tetragonal AlScN2 (space group P4/nmm) by PBEsol => volume 9.9 Å³ per atom
monoclinic Sn2AgYS4 (space group P2/m), under uniaxial strain of +2% in the [001] direction by PBEsol => energy relative to the unstrained cell 1.914 meV/atom, uniaxial stress, positive in tension 1.404 GPa